DFT results

At the PBEsol+DMFT at 600 K with a fixed double counting, paramagnetic level, As2TiV (space group P-3m1) (double counting: fixed, kelvin: 600) shows a gap in the paramagnetic DMFT spectral function of 0.0 eV, a m*/m_DFT from DMFT of 1.9, a coefficient of the T-linear electronic heat capacity per formula unit in DMFT of 18.0 mJ/(mol K²), a maximum persistent local moment μ_loc (one Cartesian component, paramagnetic DMFT) of 0.9 μB and a largest DMFT instantaneous on-site magnetic moment (z component) of 2.07 μB.

At the HSE level, SiHS (space group R3) shows a calculated energy gap of 3.16 eV.

According to r²SCAN+rVV10, Rb2W3Mo3Te6 (space group P-6) has an incompressibility of 35 GPa.

At the r²SCAN level, stranskiite (As2CuO8Zn2) shows a site magnetic moment (max.) of 0.69 μB, a magnetisation μ0M of 0.00 T and an E(lowest non-FM order) − E(FM) of -1 meV per magnetic atom.

At the r²SCAN level, Zn3Se3·8H2O (space group P2_1) shows a calculated smallest direct gap of 2.24 eV.

According to r²SCAN0, Rb2NaScF6 (space group Fm-3m) has a total magnetic moment per atom of 0.00 μB/atom.

At the r²SCAN+rVV10 level, Cu2P2Zr (space group P-3m1) shows a total magnetic moment per atom of 0.00 μB/atom.

At the r²SCAN level, Al2Au2U (space group P-3m1) shows an atomic volume of 22.0 A^3/atom.